DFT results

When Sb2S3 (antimonite, Pnma) is measured, the band gap is 1.7 eV. GW (G₀W₀@r²SCAN) predicts that Sb2S3 (diantimony trisulfide) (P21/c) (start: r²SCAN) has a computed bandgap of 2.47 eV.
r²SCAN+rVV10 gives ordered Ga0.5Al0.5Te (P-6m2) an average volume per atom of 30.8 Å³ per atom.